Simulation summary

formula, system, method, remark, result
amorphous In-Ga-O with In:Ga = 3:1, "In atom (bonded to 5 O; 3.71 Å from the defect) at interstitial H (charge -1; as H on metal; nearest metals In at 1.8 Å, In at 2.1 Å, In at 2.8 Å, In at 2.9 Å and In at 3.5 Å)", HSE06 on r2SCAN geometries, "such values missed their lab check, which had only other elements; a learned potential made the glass; usually not the lowest form at this charge", quadrupole coupling C_Q of ¹¹⁵In -120 MHz
amorphous In-Ga oxide (In:Ga = 1:2), "In atom (bonded to 4 O; to 5 O without the defect; 2.69 Å from the defect) at an O vacancy (charge 0; the missing O was bonded to 2 In and 1 Ga; nearest metals In at 1.6 Å, Ga at 1.8 Å, In at 2.7 Å, Ga at 3.0 Å and Ga at 3.3 Å)", LAK on r2SCAN geometries, "such values missed their lab check, which had only other elements; a learned potential made the glass", quadrupole coupling C_Q of ¹¹⁵In 279 MHz
a-InGaZnO (In:Ga:Zn = 5:1:3), "In atom (bonded to 6 O; 2.60 Å from the defect) at interstitial H (charge +1; as a hydroxyl; nearest metals Zn at 2.4 Å, Zn at 2.5 Å, Zn at 2.5 Å, In at 2.6 Å and In at 2.7 Å)", r2SCAN, "such values missed their lab check, which had only other elements; a learned potential made the glass; the structure isn't a minimum in HSE06; includes a lasting rearrangement of the glass", quadrupole coupling C_Q of ¹¹⁵In -176 MHz; field-gradient asymmetry η 0.60
a-InGaZnO (In:Ga:Zn = 2:1:1), "In atom (bonded to 5 O; to 6 O without the defect; 3.56 Å from the defect) at an O vacancy holding two H (charge 0; as two H on metals; the missing O was bonded to 3 In; nearest metals In at 1.9 Å, In at 2.1 Å, In at 2.3 Å, In at 3.1 Å and Ga at 3.4 Å)", LAK on r2SCAN geometries, "such values missed their lab check, which had only other elements; a learned potential made the glass; the sign means little, as η is near 1", quadrupole coupling C_Q of ¹¹⁵In 143 MHz
amorphous InGaZnO4 of low density (5.53 g/cm³), "In atom (with a share of the trapped electrons; neighbours O at 2.18, 2.20, 2.29, 2.33 and 2.41 Å; nearest metal In at 3.11 Å; 1.89 Å from the defect) at an O vacancy with one H 2.6 Å away (charge -1; as H on metal; the missing O was bonded to 2 In and 1 Zn; the metals nearest to the vacant site are In at 1.5 Å, In at 1.9 Å, Zn at 3.3 Å, Zn at 3.4 Å and Zn at 3.5 Å)", HSE06 on r2SCAN geometries, "such values missed their lab check, which had only other elements; a learned potential made the glass; the structure isn't a minimum in HSE06; metals trap two of the electrons, and in HSE06 such forms are almost never as stable as charge +1", quadrupole coupling C_Q of ¹¹⁵In 167 MHz; field-gradient asymmetry η 0.74
a-InGaZnO (In:Ga:Zn = 3:2:1), "In atom (bonded to 5 O; 3.96 Å from the defect) at an O vacancy (charge +2; the missing O was bonded to 1 In and 2 Ga; nearest metals Ga at 1.7 Å, In at 2.4 Å, Ga at 2.9 Å, Ga at 3.0 Å and In at 3.4 Å)", HSE06 on r2SCAN geometries, "such values missed their lab check, which had only other elements; a learned potential made the glass; includes a lasting rearrangement of the glass", quadrupole coupling C_Q of ¹¹⁵In -197 MHz
a-InGaZnO (In:Ga:Zn = 10:1:1), "In atom (bonded to 6 O; to 5 O without the defect; 3.16 Å from the defect) at interstitial H (charge -1; as a hydroxyl; nearest metals Ga at 2.7 Å, Zn at 2.7 Å, In at 2.8 Å, In at 3.0 Å and In at 3.2 Å)", LAK on r2SCAN geometries, "such values missed their lab check, which had only other elements; a learned potential made the glass; it may ionize in a larger cell; metals trap two of the electrons, and in HSE06 such forms are almost never as stable as charge +1; includes a lasting rearrangement of the glass", quadrupole coupling C_Q of ¹¹⁵In 222 MHz
amorphous In-Zn-O with In:Zn = 1:2, "In atom (bonded to 4 O; 3.66 Å from the defect) at an O vacancy with one H 2.5 Å away (charge -1; as H on metal; the missing O was bonded to 1 In and 3 Zn; the metals nearest to the vacant site are In at 1.6 Å, Zn at 1.8 Å, Zn at 1.8 Å, Zn at 2.1 Å and In at 3.4 Å)", LAK on r2SCAN geometries, "such values missed their lab check, which had only other elements; a learned potential made the glass; it may ionize in a larger cell; metals trap two of the electrons, and in HSE06 such forms are almost never as stable as charge +1", quadrupole coupling C_Q of ¹¹⁵In -257 MHz